wurtzite AlN [P6_3mc, no. 186], complex formed by Sc at the Al position and Ti at the Al position (ScAl–TiAl), lowest-energy configuration for each charge state by hybrid DFT (HSE06) (remark: not checked against measurements) -> minimum principal component of the elastic dipole tensor for q = 0 (positive = expansive) 8.2 eV, P_2 (q = 0), elastic dipole tensor eigenvalue with P_1 ≤ P_2 ≤ P_3 (positive for expansion) 18.3 eV, maximum eigenvalue of the elastic dipole tensor P_ij for q = 0 (positive = expansive) 20.2 eV